Computed values

Within mBEEF, RhPdIn2 in Pm-3m (remark: doubtful: it includes the strain energy of another functional's geometry) is found to have an energy of formation of -0.50 eV/atom. Al2B2P3As in P3m1 was studied in rSCAN, where its energy of formation equals -0.24 eV/atom. PtFe2Ni5 in Cmmm was studied in LDA (remark: doubtful: it includes the strain energy of another functional's geometry), where its energy of formation equals -0.06 eV/atom. Within SevenNet-0 (machine-learned potential), Zr2Ni3 in Cmce is found to have an energy of formation of -0.41 eV/atom. Within revTPSS, Hf6Bi2P in P-62m is found to have an energy of formation of -0.50 eV/atom. CaB2GeO6 in R-3 was studied in r²SCAN, where its energy of formation equals -2.63 eV/atom. ZnMoO3 in R-3 was studied in LDA (remark: doubtful: it includes the strain energy of another functional's geometry), where its energy of formation equals -1.92 eV/atom. Within r²SCAN, Ti2Pt3 in Immm is found to have an energy of formation of -0.99 eV/atom. Ga4Al4P5As3 in Pmm2 was studied in SevenNet-0 (machine-learned potential), where its energy of formation equals -0.50 eV/atom. Mg5ZnSTe5 in P3m1 was studied in r2SCAN+rVV10, where its energy of formation equals -1.02 eV/atom. Within PBEsol, CdTe2O5 in C2/c is found to have an energy of formation of -1.13 eV/atom. Ti2Cu2Co2ZnAl in P-4m2 was studied in WC (remark: doubtful: it includes the strain energy of another functional's geometry), where its energy of formation equals -0.32 eV/atom.